Within r²SCAN+rVV10, CaMnCl6 (C2) is found to have an E_form of -1.79 eV/atom.
Within PET-MAD-S 1.6 (machine-learned potential), V2MoPd (P4/nmm) is found to have an atomic volume of 14.4 Å³ per atom.
Within PBEsol0, trigonal ZrAgKF6 (P312) is found to have a calculated width of the largest electronic gap close to EF of 6.135 eV, a calculated energy of the lowest unoccupied state relative to the highest occupied state of 6.135 eV, a Voigt–Reuss–Hill shear modulus of 8.42 GPa, a VRH Young's modulus of 22.45 GPa, a C11 of 45.31 GPa and a C12 of 30.39 GPa.
A freestanding sheet of triclinic ZrS2IBr (P-1) (1 ML) was studied in HSE06+D3, where its cleavage energy Ecl equals 0.16 J m⁻².
Within r²SCAN+rVV10, a (100)-oriented tetragonal WCaO4 surface (I4_1/amd) (11.0 Å slab) is found to have a γ_surf of 0.54 J m⁻².
tetragonal ordered Cd0.2Zn0.8Te (I-4) was studied in PBEsol, where its C13 equals 39.07 GPa, its C33 equals 67.16 GPa, its C44 equals 29.19 GPa, its Poisson's ratio from the Hill-averaged bulk and shear moduli equals 0.305, its longitudinal acoustic velocity (polycrystalline average) equals 3.652 km/s and its shear sound speed (polycrystalline) equals 1.935 km/s.
Within r2SCAN, a neutral S-site vacancy (site 5 of 5) in monoclinic ordered PtS1.25Te0.75 (Pm) (pure-element reservoirs, 24-atom supercell) (remark: doubtful: it includes the strain energy of another functional's geometry) is found to have a ΔEf of 1.78 eV.
Within HSE06, Hf incorporated on the Ca sublattice (10-fold site) in orthorhombic Ca3SiO (Imma) (substituted fraction x = 1/18) (remark: doubtful: it includes the strain energy of another functional's geometry) is found to have a substitution energy E_sub of 2.21 eV.
A neutral Hf-site vacancy in hexagonal AlPtHf (P-62c) (36-site supercell) was studied in r2SCAN, where its electronic density of states near the Fermi level (within about 0.4 eV) equals 0.423 states/eV per atom.
Within r²SCAN+rVV10, a freestanding sheet of ordered MoSSe0.5Te0.5 (remark: doubtful) is found to have an E_vac − E_VBM of 5.27 eV.
Within PBEsol, a (100)-oriented tetragonal AlTa4Ge surface (I422) (6.2 Å slab) is found to have a γ_surf of 2.91 J m⁻².
Within HSE06, a (010)-oriented monoclinic Be2MgS3 surface (Cc) (16.4 Å slab) is found to have a γ_surf of 0.59 J m⁻².
Within HSE06, stannite SnZnCu2Se4 is found to have a calculated width of the largest electronic gap close to EF of 0.701 eV and a calculated energy of the lowest unoccupied state relative to the highest occupied state of 0.701 eV. In the lab, SnZnCu2Se4 (kesterite, I-4) shows a band gap of 1.0 eV (approximate value).
A neutral Zn-site vacancy in tetragonal Al3ZnBa (I4mm) (pure-element reservoirs, 45-atom supercell) was studied in PET-MAD-S 1.6 (machine-learned potential), where its ΔEf equals 1.42 eV.
WVS2Se2 (P1) was studied in HSE06+D3(BJ) (remark: doubtful: the cell's symmetry or starting geometry may have kept it from a lower structure), where its electronic density of states near the Fermi level (within about 0.4 eV) equals 0.336 states/eV per atom.
Within MACE-MPA-0 (machine-learned potential), orthorhombic Ti4Zr2HfSc (Amm2) is found to have an E_form of 0.05 eV/atom.